First-principles data

When Mo(C6H6)2 adsorbed on a bare RuO2(110) slab (molecular adsorbate, areal density 0.85 nm⁻²) is calculated with r2SCAN+rVV10 (remark: this method missed its lab check; partly dissociated, with a bond stretched by over 18%; the slab's magnetism is unchecked; the slab's magnetism is probably much exaggerated; at best metastable, as a reacted form is lower in r2SCAN+rVV10), the E_ads (negative for stable adsorption) is -2.09 eV. We ran PBEsol on r2SCAN+rVV10 geometries on (001)-oriented polar orthorhombic Hf0.5Zr0.5O2 (space group Pca2_1) between short-circuited (110)-oriented tungsten electrodes (8 cation planes thick, ordered alloy, bcc W strained to fit the film, abrupt single-domain model, polarization counted from cubic fluorite, with Y in place of all the outermost cations and 1/2 O removed for each outermost cation at its top interface, at the bottom electrode) (remark: the same calculation in r2SCAN+rVV10 missed its lab check; includes any change in the interface's bonding) and found that its n-type Schottky barrier for P away from the electrode relative to P toward it is -0.47 eV. When the aqueous cleavage of the Si-O bond of Si(C2H5)(OH)2-OSiH3 (a cluster model of a low-k film or a silane's monolayer) by HF with H3O⁺ (associative reaction path, 1 M etchant as a preformed complex, 3 added explicit waters) is calculated with PBE0-D3(BJ)/SMD//B3LYP-D4 (remark: this method missed its lab check; the change with temperature is unreliable), the common logarithm of the transition-state theory (TST) rate per bond per second with 1 molar pre-associated etchant at 80 °C is 1.4. When molybdenum at an interstitial site in diamond cubic silicon (ground-state configuration in each charge state) is calculated with DD-r2SCAN, the relaxation volume in charge state +1 with the Fermi level at the valence band maximum is 5.2 Å^3, the charge-state +1 relaxation volume, Fermi level pinned to the conduction band edge is 2.5 Å^3, the dΔE_f/dε for (001) in-plane biaxial strain (positive in tension), q = +1, ε_F = 0 at the VBM is -41 meV/%, the dE_f/dε for uniaxial stress ∥ [110] (ε > 0 in tension, q = +1, E_F = E_VBM, min. over orientations) is -19 meV/% and the max ∂E_form/∂ε for [110] uniaxial stress, tension positive, maximum taken over orientations, charge state q = +1, ε_F = VBM is -19 meV/%. When the Σ13 (31-40)[0001] symmetric tilt grain boundary in hcp Hf is calculated with r2SCAN (remark: not checked against measurements; the work of separation may be too high; may not be converged; the cut leaves faces that lie above the crystal's plain ones; may depend on the cell's size; the boundary is a wide layer), the W_sep is 3.51 J m⁻². We ran transition-state theory on rev-vdW-DF2//r2SCAN+rVV10 on the etch step *PH + HBr(g) → Br (on 2 In) + *PH-H (HBr splitting its H-Br bond) on InP(100)-(2×2), ending in P dimers with one H each (1.39 nm² cell) (remark: not checked against measurements) and found that its common logarithm of the reaction frequency per free site in s⁻¹ at 25 °C, gas supplied at 1 Torr is 1.8, its common logarithm of the reaction frequency per free site in s⁻¹ at 250 °C, gas supplied at 1 Torr is 2.2, its common logarithm of the reaction frequency per free site in s⁻¹ at 600 °C, gas supplied at 1 Torr is 2.6, its log10 of the kinetic constant in s⁻¹ for the adsorbed molecule passing over the barrier at 25 °C is 4.7, its log10 of the kinetic constant in s⁻¹ for the adsorbed molecule passing over the barrier at 250 °C is 8.1 and its log10 of the kinetic constant in s⁻¹ for the adsorbed molecule passing over the barrier at 600 °C is 10.0. When fluorine at an interstitial site in 4H-silicon carbide (space group No. 186) (4H, q = -1, without phonon-carrier scattering, n_def = 1×10²⁰ cm⁻³) is calculated with HSE06 (partly with r2SCAN force constants) + T-matrix and Boltzmann transport (remark: the same calculation in r2SCAN missed its lab check on dopants that give free carriers; the defect's scattering is probably a little low; from a small supercell, whose images affect the defect strongly), the mean phonon scattering rate at 2 THz due solely to defect-induced IFC changes is 0.093 ns⁻¹, the mean phonon scattering rate at 3 THz due solely to defect-induced IFC changes is 0.45 ns⁻¹, the mean phonon scattering rate at 4 THz due solely to defect-induced IFC changes is 1.4 ns⁻¹, the mean phonon scattering rate at 6 THz due solely to defect-induced IFC changes is 6.6 ns⁻¹, the mean phonon scattering rate at 8 THz due solely to defect-induced IFC changes is 24 ns⁻¹ and the mean phonon scattering rate at 12 THz due solely to defect-induced IFC changes is 29 ns⁻¹. We ran TASK on r2SCAN geometries on GaAs (F-43m) with S on 1.56% of the As sites (3.4×10²⁰ cm⁻³) (periodic array of neutral dopants, at the undoped r2SCAN lattice, no spin-orbit coupling) (remark: the same calculation in HSE06 missed its lab check; the Fermi level is uncertain; the sampled k-points may miss some valleys) and found that its Fermi level relative to the valence band maximum is 2.069 eV and its energy upshift ΔE of the fundamental absorption edge is 0.579 eV. When the reaction WCl5 → WCl4* + Cl* (dissociative adsorption) on bare Ru(0001) (1.01 nm² cell) is calculated with r2SCAN+rVV10, the ZPE shift of the forward reaction barrier, from the adsorbed state is -0.01 eV, the zero-point vibrational energy (ZPVE) correction to the TS energy, relative to the separated reactants is 0.01 eV and the ZPE shift of the initial-state adsorption energy (before reaction) is 0.03 eV. We ran rev-vdW-DF2 on the decomposition SiCl3* → SiCl2* + Cl* over Si-terminated IrSi(011), indexed with b < a < c and found that its r(Cl···Si) of the scissile bond in the transition structure is 2.49 angstrom, its magnitude of the TS imaginary frequency with the slab atoms held fixed is 83 1/cm, its Bader charge on the adsorbate in the transition state (net) is -0.01 e and its ZPE(TS) − ZPE(reactant state) is -0.01 eV. We ran r2SCAN on the (3 1 0) APB (R = 1/2[1 -1 1]) in CsCl-type ScAl (remark: without spin, though a magnetic state lies lower) and found that its areal excess volume is 0.34 angstrom, its shortest aluminum-aluminum distance is 2.75 angstrom, its minimum Al-Sc distance is 2.86 angstrom and its shortest scandium-scandium distance is 3.16 angstrom. We ran harmonic transition-state theory on r2SCAN+rVV10//rev-vdW-DF2 on BHCl2* → BHCl* + Cl* on Ir(111) (remark: the same calculation in rev-vdW-DF2 missed its lab check on barriers) and found that its 200 °C forward rate constant, log10(k/s⁻¹) is 12.0, its 300 °C forward rate constant, log10(k/s⁻¹) is 12.2, its 400 °C forward rate constant, log10(k/s⁻¹) is 12.3, its common logarithm of the rate constant of the back reaction in s⁻¹ per site, at 300 °C and unit coverages is 7.3 and its log₁₀ of the surface reaction probability per collision from the gas phase at 300 °C is 0.0. We ran HSE06 on r2SCAN+rVV10 geometries on rocksalt MgO with 6 Mg replaced by Be in a supercell of 16 formula units (energetically preferred among sampled configurations, mechanically free) (remark: not checked against measurements; the rock-salt cell is probably only metastable; the rock-salt cell is far from its ideal form) and found that its formation energy from 0.625 MgO (rock salt) + 0.375 BeO (wurtzite) is 303.8 meV per formula unit. When free-standing monolayer 1H-MoS2 with three empty S columns encircling one ring and one adsorbed Rh atom is calculated with r2SCAN+rVV10 (remark: this method missed its lab check), the binding energy at the most stable site, relative to the free atom (positive = bound) is 5.58 eV, the saddle-point energy for permeation relative to the free atom is -4.62 eV, the formation energy at the most stable site, referenced to bulk Rh is 0.21 eV, the transition-state energy of through-layer migration, bulk rhodium as reference is 1.17 eV, the energy relative to an adatom on the pristine sheet at its deepest site is -2.60 eV and the E_TS for penetration vs. adatom on the pristine sheet is -1.63 eV. We ran PBEsol ΔSCF on HSE06 geometries on an O atom (bonded to 2 Si at 1.63 Å with an angle of 135°; 4.8 Å from the defect's centre; 4.0 Å into the amorphous SiO2 from the interface) at an O vacancy (charge 0; 3.5 Å into the amorphous SiO2 from the interface) in a stack of monoclinic HfO2(001) on amorphous SiO2 (remark: atoms' shifts narrowly missed their lab check; one small model of the interface; includes this model's interface dipole) and found that its E_B(O 1s) − mean E_B(O 1s, interior of defect-free monoclinic HfO2) is 1.73 eV, its O 1s binding-energy shift excluding final-state screening, referenced to the average inside monoclinic HfO2 without the defect is 0.20 eV and its final-state component of the O 1s CLS vs. the mean line in the interior of pristine m-HfO2 is 1.53 eV. When interstitial F next to interstitial H in alpha-quartz SiO2 (space group P3221) (net spin 1 μB at charge -1 and 0 μB at charge -2) is calculated with r2SCAN (remark: one charge is never the lowest (negative U); the pair isn't bound at some charges; such values missed their lab check), the lattice relaxation energy in charge state -1, starting from the relaxed structure of charge state -2 is 1.80 eV, the Huang–Rhys factor on the q = -1 potential energy surface, starting from the q = -2 structure is 51, the ħΩ (charge -1, -1/-2 configuration coordinate) is 30 meV, the lattice relaxation energy in charge state -2, starting from the relaxed structure of charge state -1 is 2.34 eV, the Huang–Rhys factor on the q = -2 potential energy surface, starting from the q = -1 structure is 41 and the ħΩ (charge -2, -1/-2 configuration coordinate) is 52 meV. We ran transition-state theory on r2SCAN+rVV10 (no better than guessing on published processes) on the initial uptake of tricarbonyl(trimethylenemethane)ruthenium after the inhibitor acetylacetone (enol) (100 Pa; a layer with a one-molecule gap in each cell wherever it stays) on bare Ru(0001) versus amorphous Ta2O5 with 4.7 OH per nm² (precursor at 10 Pa) (remark: this method missed its lab check on sticking probabilities; first steps on ideal surfaces, not a film's selectivity; one patch of a glass that a learned potential made; the limits are for a further step that takes 1 s or no time; the slab has a lower form; this approach missed its lab check on selectivity; uptake on Ru(0001) is rough) and found that its lower limit of the common logarithm of the Ru(0001)-to-Ta2O5 uptake-rate ratio at 150 °C is 9.4 and its maximum log10 ratio of uptake rates, Ru(0001) over Ta2O5, at 150 °C (upper bound) is 12.3. We ran r2SCAN+rVV10 on the reaction O-H* + MoO2Cl2 → O-MoO2Cl* + HCl (first ligand exchange) on TiN(111), with a full layer of O in the places of the next N, and H on one O in three (0.93 nm² cell) and found that its Mo-O bond length of the newly formed bond in the product is 2.39 angstrom. We ran r2SCAN-D4//PBE0-D3(BJ) on the gas-phase reaction GeCl3(NEt2) → GeCl2(NEt2) + Cl and found that its bond dissociation enthalpy (BDE) at 298 K is 349.7 kJ/mol. We ran r2SCAN+rVV10 on a t-HfO2 (100) slab in vacuum (P42/nmc, 12 cation layers) (indexed with a = 3.6 Å, b = 3.6 Å, c = 5.2 Å, no adsorbates) (remark: the same calculation in HSE06 missed its lab check; it may have no barrier to the lower form; only metastable; the k-mesh can miss a band edge) and found that its ionization energy (IE) from the bulk VBM to the higher of the two faces' vacuum levels is 7.17 eV and its depth of the bulk valence band maximum below the lower of the two surface vacuum levels is 6.20 eV. When hydrogen interstitial (H_i) in amorphous Ga-Zn oxide with Ga:Zn = 1:2 (simulation cell of 156 atoms, sample ID 6) is calculated with DD-PBE0 (remark: a learned potential made the glass; the activation energy is too high, to judge by measurements; a lower path may be missing), the E_m (long-range, from the deepest site), q = +1 is 1.38 eV. When gaseous NbOF⁺ (doublet, cation of: fluorooxoniobium) is calculated with ωB97X-D3(BJ), the Nb–O separation is 1.642 angstrom, the Nb–F separation is 1.848 angstrom and the θ(F–Nb–O) is 115 °. We ran r2SCAN on yttrium-site tin in C-type yttrium oxide (q = -1, Y site (6 × O, 2.28 Å)) (remark: such values missed their lab check, which had only other elements) and found that its initial-state Y 3d core-level binding-energy shift relative to the perfect crystal, averaged over 3 atoms 3.5 Å from the defect center is -0.28 eV, its initial-state Y 3d core-level binding-energy shift relative to the perfect crystal, averaged over 3 atoms 3.6 Å from the defect center is -0.42 eV and its initial-state Y 3d core-level binding-energy shift relative to the perfect crystal, averaged over 3 atoms 3.9 Å from the defect center is -0.31 eV. We ran r2SCAN+rVV10 on a C atom (bonded to 3 H and Al) of intact adsorbed AlMe3 on bare Rh(111) surface (adsorbed at a surface density of 1.01 × 10¹⁴ per cm²) and found that its r(C-H) is 1.09 angstrom, its r(C-Al) is 1.95 angstrom and its height relative to the topmost heavy atom of the surface before adsorption is 3.7 angstrom. When the edge dislocation with Burgers vector 1/2⟨110⟩ in palladium (Pd) (space group No. 225) (b = 1/2⟨110⟩, line direction ⟨112⟩, slip plane (111), periodic dislocation dipole, core separation 24 Å) is calculated with RPBE on PBEsol geometries (remark: not checked against measurements), the total dislocation energy per unit length, core plus elastic is 0.575 eV/Å. When the (100) surface plane of tungsten disilicide (WSi2) (space group No. 139) (C11b crystal cleaved between atomic layers separated by 1.61 Å, 16.1 Å slab ending in W and Si at both top and bottom, after relaxation in the 1×1 cell, Si atom 1.89 Å deeper than the outermost atom) is calculated with r2SCAN, the outward displacement from the ideal bulk position is 0.05 angstrom, the in-plane displacement from the bulk position is 0.01 angstrom, the Bader charge is -0.03 e and the closest Si–Si separation is 2.464 angstrom. We ran LAK on r2SCAN geometries on an O atom (bonded to 1 In, 1 Ga and 1 Zn; 3.04 Å from the defect) at an O vacancy (charge +2; the missing O was bonded to 1 In, 1 Ga and 1 Zn; nearest metals In at 2.2 Å, Zn at 2.2 Å, Ga at 2.8 Å, Zn at 3.1 Å and In at 3.5 Å) in amorphous InGaZnO4 of low density (5.24 g/cm³) (remark: such values missed their lab check; a learned potential made the glass; includes a lasting rearrangement of the glass) and found that its ¹⁷O NMR quadrupolar coupling parameter C_Q is 4.82 MHz. When an O atom (neighbours Ga at 1.82 Å (which has 4 O), In at 2.06 Å (4 O), In at 2.24 Å (5 O); 3.21 Å from the defect) at an O vacancy (charge +2; the missing O was bonded to 2 Ga and 1 Zn; nearest metals Zn at 2.1 Å, Ga at 2.7 Å, Ga at 2.9 Å, Ga at 3.3 Å and Ga at 3.3 Å) in amorphous In-Ga-Zn oxide (In:Ga:Zn = 1:2:1) is calculated with HSE06 ΔSCF on r2SCAN geometries (remark: not checked against measurements; a learned potential made the glass; includes a lasting rearrangement of the glass; without the cell's charged background, about 0.2 eV higher per unit of positive charge), the ΔE_B(O 1s) with respect to the pristine-film O average is -0.42 eV. When a surface Al atom (bonded to 4 O, and to Br of the adsorbate; 1.4 Å below the adsorbate-free surface's top heavy atom) beside reacted SiBr4 (split into Br3HOSi (with OH from the slab, with no bond to the surface) and Br (on Al)) on amorphous Al2O3 bearing 7.2 OH groups per square nanometer (adsorbed at a surface density of 0.90 × 10¹⁴ per cm²) is calculated with PBEsol ΔSCF on r2SCAN+rVV10 geometries (remark: its lab check passed, but had no case like this; one small patch, and a learned potential made the glass; the surface is metastable, as it has a lower form; other products may be lower), the Al 2p3/2 chemical shift referenced to the substrate's own Al 2p3/2 line is 0.50 eV. We ran HSE06 on N on Ga's site in wurtzite GaN (space group P63mc) (charge +3, spin 1/2, about Cs symmetry, nucleus: Ga with 4 N at 1.94 to 1.96 Å, 4.73 Å from the atom with the most spin, mean of 2 alike) (remark: the isotropic part lacks core polarization) and found that its ⁶⁹Ga principal hyperfine coupling constant (smallest in magnitude) is 0.08 MHz, its gallium-69 hyperfine parameter along the principal axis of second-strongest coupling is 0.23 MHz and its largest-magnitude principal value of the ⁶⁹Ga hyperfine tensor is 6.73 MHz. When a 3-layer stack of InSe in AbbA CaaC AbbA stacking (stacking listed bottom to top, anions in uppercase, under an out-of-plane electric field D/ε0, positive pointing up, fixed atomic positions) is calculated with HSE06 on r2SCAN+rVV10 geometries (remark: not checked against measurements), the calculated band gap under an applied electric field of -2 V/nm is 1.489 eV, the calculated band gap under an applied electric field of 0 V/nm is 1.632 eV and the calculated band gap under an applied electric field of 2 V/nm is 1.489 eV. We ran r2SCAN-D4//PBE0-D3(BJ) on the gas-phase reaction ZrF4 → ZrF3 + F (remark: not checked against measurements) and found that its reaction enthalpy Δ_rH at T = 298 K is 650.8 kJ/mol.